[LDA] ordered InTe0.25Se0.25S0.5 [P3m1], Bi_Te, -1.5% biaxial strain in the (0001) plane (indexed on the ordered cell), 1 in 4 (remark: doubtful: the moment doesn't fit the electron count, so bands are partly filled on this k-mesh): computed electronic gap between occupied and empty levels = 0.000 eV
[r2SCAN] InGaAlP3 [Cm], neutral In-on-P antisite (next to 2 Al, 1 Ga and 1 In), under +1.6% of biaxial strain in the (100) plane (on the ordered crystal's own axes), 36-atom cell: computed electronic gap between occupied and empty levels = 0.000 eV
[vdW-DF-cx] PtSSe [P3m1], Al_Pt (next to 6 Se), 1 out of 8: computed electronic gap between occupied and empty levels = 0.000 eV
[HSE06] ordered AlP0.8As0.2 [R3m], Ge_Al (site 2 of 5), 6.67% Ge-doped (remark: doubtful: the step to a band edge, which was taken from another method's bands, may not hold here): computed electronic gap between occupied and empty levels = 0.000 eV
[LDA] ordered Si0.5Ge0.5 [P3m1], S_Ge (site 3 of 6), 1 out of 18: computed electronic gap between occupied and empty levels = 0.000 eV
[B3LYP+D3(BJ)-ATM] AuCa2N [P21/m], neutral O_i, supercell of 32 atoms (remark: doubtful: the step to a band edge, which was taken from another method's bands, may not hold here): computed electronic gap between occupied and empty levels = 0.000 eV
[LDA] FeSi-type OsSi [P213], Co substituting for Os, 25% Co (remark: doubtful: the moment doesn't fit the electron count, so bands are partly filled on this k-mesh): computed electronic gap between occupied and empty levels = 0.000 eV
[PBE] ordered Sn1.5Ge1.5N4 [P-6], Si_N (next to 2 Ge and 1 Sn), 6.25% Si-doped: computed electronic gap between occupied and empty levels = 0.000 eV
[PBEsol] marcasite iron disulphide, Co_Fe, 1 out of 8: computed electronic gap between occupied and empty levels = 0.000 eV
[PBE] Bi2NiPtY2 [R3m], Co_Ni, 1 out of 4: computed electronic gap between occupied and empty levels = 0.000 eV
[r2SCAN+rVV10] PbC2O4 [P-1], N substituting for C (site 1 of 2), 1 in 8: computed electronic gap between occupied and empty levels = 1.113 eV
[PBE] ordered Ge0.75Si0.25 [Cm], neutral v_Ge (site 9 of 9), supercell of 36 atoms: computed electronic gap between occupied and empty levels = 0.000 eV
[PBE] Nb4Hf2C5 [C2]: computed electronic gap between occupied and empty levels = 0.000 eV
[r2SCAN] Sn2Si4CGe5 [P1], neutral v_Ge (site 2 of 5), supercell of 24 atoms: computed electronic gap between occupied and empty levels = 0.000 eV
[RPBE] SnHf3Se2S6, neutral Se_S (next to 2 Hf and 1 Sn) in a sheet, supercell of 36 atoms: computed electronic gap between occupied and empty levels = 0.042 eV
[r2SCAN] In6AsSb5 [P3m1], neutral Sb_In (site 6 of 6), supercell of 36 atoms: computed electronic gap between occupied and empty levels = 0.000 eV
[PBE] mercuric sulfide [P63mc], Al_Hg (site 2 of 3), 1 out of 18: computed electronic gap between occupied and empty levels = 0.000 eV
[PBEsol] Al3NO3 [R-3m], Si substituting for N, 1 in 4: computed electronic gap between occupied and empty levels = 0.000 eV
[r2SCAN] Mo2WSi6 [C222], P_Si (next to 4 Mo, 5 Si and 1 W), 1 out of 24: computed electronic gap between occupied and empty levels = 0.000 eV
[vdW-DF] NiBrI [R3m], S substituting for Br, 1 in 8 (remark: doubtful: the moment doesn't fit the electron count, so bands are partly filled on this k-mesh): computed electronic gap between occupied and empty levels = 0.000 eV
[LDA] rock-salt scandium mononitride [Fm-3m], O_N, 1 out of 16: computed electronic gap between occupied and empty levels = 0.000 eV
[r2SCAN] ordered PbHf0.5Ti0.5O3 [P4mm], In_Pb, 1 out of 6: computed electronic gap between occupied and empty levels = 0.876 eV
[rVV10] ordered InTe0.125S0.125Se0.75 [P3m1], neutral v_In (site 4 of 8), supercell of 48 atoms: computed electronic gap between occupied and empty levels = 0.000 eV
[LDA] orthorhombic GeS [Pnma], Al substituting for Ge, 12.5% Al: computed electronic gap between occupied and empty levels = 0.000 eV